DFT results

| Formula | System | Theory | Remark | Result |
|---|---|---|---|---|
| near-interface O vacancy with added SH, for a-Al₂O₃ on a-InGaZnO₄ | d_int = 0.2 Å (in a-InGaZnO₄, from interface #1) | HISS | one site in one model; a lower structure may be missing; the passivant doesn't stay bonded at the defect; not checked against measurements | binding energy (positive if bound) relative to a free SH radical (charge +2 before and after) 0.99 eV; binding energy (positive if bound) relative to a free SH radical (Fermi level at the VBM of amorphous InGaZnO4) 5.39 eV; binding energy (positive if bound) relative to a free SH radical (Fermi level at mid-gap of amorphous InGaZnO4) 2.43 eV |
| V_O–SH complex near the a-SiO₂/a-InGaZnO₄ interface (model 2) | d_int = 1.2 Å (in a-InGaZnO₄, from interface #1) | HISS | one site in one model; the passivant doesn't stay bonded at the defect; includes a wider rearrangement of the stack; not checked against measurements | binding energy (positive if bound) relative to a free SH radical (charge +1 before and after) 5.02 eV; binding energy (positive if bound) relative to a free SH radical (Fermi level at the CBM of amorphous InGaZnO4) 4.13 eV |
| a Si dangling bond (backed by three Si) with added SH near the interface of HfO2 on Si(001) | 0.6 Å into the Si from interface 1, the upper (001) face of Si against HfO2 | HISS | one site in one model; a nearby site is lower; a lower state of another sort isn't counted; the site was built around H, so may be tight; a lower structure may be missing; not checked against measurements | binding energy (positive if bound) relative to a free SH radical (Fermi level at the VBM of Si) 2.01 eV |
| Si dangling bond (backed by one Ge, one O and one Si) with added SH near the interface of HfO2/SiO2 on Si0.75Ge0.25(001) strained to Si | 0.6 Å into Si₀.₇₅Ge₀.₂₅ from interface 1 (top (001) face of Si₀.₇₅Ge₀.₂₅, in contact with SiO₂) | HISS | one site in one model; the site was built around H, so may be tight; a lower structure may be missing; not checked against measurements | binding energy (positive if bound) relative to a free SH radical (charge 0 before and after) 2.80 eV; binding energy (positive if bound) relative to a free SH radical (Fermi level at the VBM of Si0.75Ge0.25) 2.45 eV; binding energy (positive if bound) relative to a free SH radical (Fermi level at mid-gap of Si0.75Ge0.25) 2.80 eV; binding energy (positive if bound) relative to a free SH radical (Fermi level at the CBM of Si0.75Ge0.25) 2.80 eV |
| near-interface O vacancy with added SH, for a-HfO₂ on a-In₂O₃ | d_int = 0.6 Å (in a-In₂O₃, from interface #1) | HISS | one site in one model; the passivant doesn't stay bonded at the defect; not checked against measurements | binding energy (positive if bound) relative to a free SH radical (charge +1 before and after) 3.38 eV; binding energy (positive if bound) relative to a free SH radical (Fermi level at the CBM of amorphous In2O3) 2.87 eV |
| Si₄O₅N₂/Si(001) | Si dangling bond (backed by three Si, a model of the Pb1 centre) with added SH near the interface, at a depth of 1.1 Å in the Si from interface 2 | r2SCAN meta-GGA | one site in one model; the site was built around H, so may be tight; a lower structure may be missing; not checked against measurements | binding energy (positive if bound) relative to a free SH radical (charge +1 before and after) 1.36 eV; binding energy (positive if bound) relative to a free SH radical (charge 0 before and after) 1.53 eV; binding energy (positive if bound) relative to a free SH radical (Fermi level at the VBM of Si) 1.53 eV; binding energy (positive if bound) relative to a free SH radical (Fermi level at mid-gap of Si) 1.53 eV; binding energy (positive if bound) relative to a free SH radical (Fermi level at the CBM of Si) 1.53 eV |